Computed values

Compound; Case; Theory; Remark; Result
Mo(321) with adsorbed cyclo-CH2CH2CHCHCH; -; r2SCAN+rVV10//rev-vdW-DF2; the same calculation in rev-vdW-DF2 missed its lab check; formation energy relative to CH4(g) and H2(g) 3.46 eV
tetragonal (P42/nmc) HfO2 with Ba on 6.25% of the cation sites and compensating vacancies on 3.12% of the O sites; stress-free, one quasi-random Hf30Ba2O62 cell; DFT-HSE06; "the same calculation in r2SCAN+rVV10 missed its lab check; the tetragonal cell is distorted, and is tetragonal only on average"; "one third of the trace of the static dielectric tensor at fixed strain 26.5; lowest principal static dielectric constant at constant strain 22.1; intermediate principal static dielectric constant at constant strain 26.8; largest principal static dielectric constant at fixed strain 30.4"
a-In–Ga–Zn–O with cation ratio In:Ga:Zn = 1:3:6; "Zn atom (bonded to 4 O; 3.15 Å from the defect) at interstitial H (charge +1; as a hydroxyl; nearest metals Zn at 2.5 Å, Zn at 2.5 Å, Zn at 2.5 Å, In at 2.6 Å and Zn at 3.1 Å)"; DFT-r2SCAN; "such values missed their lab check; a learned potential made the glass"; "⁶⁷Zn quadrupolar coupling constant C_Q -16.6 MHz; EFG tensor asymmetry 0.71"
O vacancy decorated with 2 F atoms near the amorphous Al2O3/amorphous InGaZn4O7 interface; 2.2 Å into the amorphous InGaZn4O7 from interface 1; HISS; "one site in one model; not checked against measurements"; "energy required to remove 2 F as free atoms, with the charge staying at 0 9.65 eV; Eb relative to 2 free F atoms (positive if bound), EF at the CBM of a-InGaZn4O7 9.65 eV"
HfO2(-111) (monoclinic, clean surface); "surface O atom (bonded to 2 Hf, and to Si of the adsorbate; 0.1 Å above the adsorbate-free surface's top heavy atom) beside reacted SiH2(NHtBu)2 (split into C4H12NSi (on Hf and O) and C4H10N (on Hf)), coverage 0.76 per nm²"; PBEsol ΔSCF on r2SCAN+rVV10 geometries; "its lab check passed, but had no case like this; other products may be lower"; "EB(O 1s) (adsorbate-free surface E_vac = 0, calibrated to one experimental line) 536.70 eV; ΔEB(O 1s) relative to the substrate line 1.04 eV"
bare Ru(0001); "reaction Hf(NMe2)4 → C8H23HfN4* + H* (by C-H scission; Hf(NMe2)4 = tetrakis(dimethylamido)hafnium) at a full inhibitor layer of 2,2,6,6-tetramethyl-3,5-heptanedione (enol) (bound by Hthd → C11H19O2* + ½ H2; 1.9 per nm²), less one molecule per cell,, 1.57 nm² cell"; rev-vdW-DF2//r2SCAN+rVV10; not checked against measurements; "transition-state energy relative to the separated reactants -0.55 eV; Ea from the adsorbed state 0.36 eV; change in transition-state energy due to the inhibitor (inhibited − uninhibited, most favorable site on each) 2.28 eV; final-state energy with products adsorbed, relative to reactants at infinite separation -0.94 eV"
electron-induced heterolytic cleavage SnHCl2 → SnCl2⁺ + H⁻ in the gas phase; -; ωB97M-V//ωB97X-D3(BJ); not checked against measurements; thermochemical onset at 0 K 10.23 eV
the gas-phase oxidative addition W(CO)5 + Si2H6 → W(SiH3)2(CO)5; -; PBE0-D3(BJ)//ωB97X-D3(BJ) (ωB97X-V for some structures); the same calculation in ωB97M-V missed its lab check on activation energies; activation enthalpy at 298 K relative to the separated reactants on the singlet surface -26.3 kJ mol⁻¹